First-principles data

r2SCAN-L run on ZrSe3 (P21/m) finished: E_form = -1.18 eV per atom
HSEsol run on tetragonal LaC2 finished: E_form = -0.20 eV per atom [expt.: formation enthalpy -17 kcal/mol, or -0.246 eV/atom (298 K)]
BLYP run on Sb2O5 (C2/c) finished: E_form = -1.10 eV per atom [expt.: formation enthalpy -971.9 kJ/mol (298 K)]
HSE06+D3 run on CsTi3Bi5 (P6/mmm) finished: E_form = -0.36 eV per atom
DFT (PBE) run on half-Heusler YNiSb finished: E_form = -0.91 eV per atom
SCAN run on AuGa2 (Fm-3m) finished: E_form = -0.36 eV per atom
r2SCAN+D3 run on LaIr3 (R-3m) finished: E_form = -0.57 eV per atom
r2SCANh run on Na2SO3 (P-3) finished: E_form = -1.82 eV per atom [expt.: formation enthalpy -1100.8 kJ/mol (298 K)]
optB86b-vdW run on Pt2B (P63/mmc) finished: E_form = -0.17 eV per atom
hybrid DFT (HSE06) run on Na2SiO3 (Cmc21) finished: E_form = -2.43 eV per atom [expt.: formation enthalpy -1563.1 kJ/mol (298 K)]
revPBE run on TiBe12 (I4/mmm) finished: E_form = -0.14 eV per atom
B3LYP run on CeRh3 (Pm-3m) finished: E_form = -0.73 eV per atom